DFT results

PtAl2 (Fm-3m), on the lattice of PtIn2 by PBEsol -> DOS near EF (about ±0.2 eV) 0.453 states/eV per atom, mean Fermi velocity ⟨vF⟩ 9.300 10⁵ m/s, Voigt–Reuss–Hill shear modulus 30.94 GPa, Hill Young's modulus EH 73.46 GPa, C11 73.66 GPa, C12 21.84 GPa
ε-InAu3, +2.4% strain along [100], no Poisson relaxation by PBEsol -> DOS near EF (about ±0.2 eV) 0.329 states/eV per atom, E(ε) − E(0) 5.166 meV/atom, uniaxial stress σ (positive in tension) 3.904 GPa